Task: estimate the r2SCAN meta-GGA result for half-Heusler yttrium palladium bismuthide.
Answer: mean Bader basin volume (Y) 16.5 Å³, mean Bader basin volume (Pd) 24.3 Å³ and mean Bader basin volume (Bi) 33.9 Å³

Q: What does r²SCAN+rVV10 give for Cs$_{2}$NaInP$_{2}$ in #72?
A: The mean Bader basin volume (Cs) is 38.8 Å³, the mean Bader basin volume (Na) is 9.8 Å³, the mean Bader basin volume (In) is 20.4 Å³ and the mean Bader basin volume (P) is 38.0 Å³.

Task: estimate the r²SCAN+U result for GdNiO$_{3}$ (gadolinium nickelate) in #167.
Answer: mean Bader basin volume (Gd) 13.9 Å³, mean Bader basin volume (Ni) 7.1 Å³ and mean Bader basin volume (O) 10.9 Å³

Q: What does r²SCAN+rVV10 give for PdZr$_{6}$Cl$_{15}$ in #229?
A: The mean Bader basin volume (Pd) is 25.4 Å³, the mean Bader basin volume (Zr) is 13.1 Å³ and the mean Bader basin volume (Cl) is 29.3 Å³.

Task: estimate the r2SCAN meta-GGA result for Zr$_{4}$PdZn$_{3}$ in #123.
Answer: mean Bader basin volume (Zr) 16.3 Å³, mean Bader basin volume (Pd) 22.7 Å³ and mean Bader basin volume (Zn) 19.7 Å³

Task: estimate the r2SCAN meta-GGA result for Ca$_{4}$Ni in #72.
Answer: mean Bader basin volume (Ca) 27.7 Å³ and mean Bader basin volume (Ni) 57.9 Å³

Q: What does r2SCAN meta-GGA give for Sc$_{3}$WRu$_{4}$ in #166?
A: The mean Bader basin volume (Sc) is 9.7 Å³, the mean Bader basin volume (W) is 15.5 Å³ and the mean Bader basin volume (Ru) is 20.5 Å³.

Q: What does r2SCAN meta-GGA give for Mn$_{4}$Pd$_{7}$Pt in #2?
A: The mean Bader basin volume (Mn) is 11.3 Å³, the mean Bader basin volume (Pd) is 16.4 Å³ and the mean Bader basin volume (Pt) is 18.8 Å³.

Q: What does r2SCAN meta-GGA give for MgNiSi in I4/mmm?
A: The mean Bader basin volume (Mg) is 6.1 Å³, the mean Bader basin volume (Ni) is 14.9 Å³ and the mean Bader basin volume (Si) is 23.8 Å³.

Task: estimate the r2SCAN meta-GGA result for MgTi$_{2}$O$_{5}$ (magnesium dititanate) in #4.
Answer: mean Bader basin volume (Mg) 4.6 Å³, mean Bader basin volume (Ti) 7.1 Å³ and mean Bader basin volume (O) 14.4 Å³

Q: What does r²SCAN+rVV10 give for CeIBr in #194?
A: The mean Bader basin volume (Ce) is 25.4 Å³, the mean Bader basin volume (I) is 45.2 Å³ and the mean Bader basin volume (Br) is 37.2 Å³.

Task: estimate the r²SCAN+rVV10 result for Cs$_{3}$AuO$_{2}$ in #14.
Answer: mean Bader basin volume (Cs) 34.8 Å³, mean Bader basin volume (Au) 30.8 Å³ and mean Bader basin volume (O) 16.6 Å³